Calculated properties

Q: What does PET-OMAD-S (machine-learned potential) give for tetragonal PbSnZnS₃ (space group I4mm)?
A: The formation energy is -0.48 eV per atom.

Task: estimate the DFT (PBEsol) result for CaPbSn2O6 (space group P4/mmm).
Answer: formation energy -1.82 eV per atom

Task: estimate the DFT-LDA result for tetragonal ditantalum boride (space group I4/mcm) (remark: doubtful: it includes the strain energy of another functional's geometry).
Answer: formation energy -0.54 eV per atom

Task: estimate the SevenNet-l3i5 (machine-learned potential) result for HfSi5Ge6 (space group C2).
Answer: formation energy 0.14 eV per atom

Task: estimate the PET-MAD-S 1.6 (machine-learned potential) result for trigonal Ta₃WC₂ (space group P3̄m1) (12% unlike-species pairs, P3̄m1 ordering).
Answer: formation energy -0.55 eV per atom

Q: What does DFT (PBE) give for cubic LiPd₂Mg (space group Fm3̄m)?
A: The formation energy is -0.61 eV per atom.

Q: What does PET-MAD-S 1.6 (machine-learned potential) give for rhombohedral In₇P₆As (space group R3m)?
A: The formation energy is -0.37 eV per atom.

Task: estimate the DFT (PBE) result for monoclinic YGaN₂ (space group Cm) (remark: doubtful: it includes the strain energy of another functional's geometry).
Answer: formation energy -0.87 eV per atom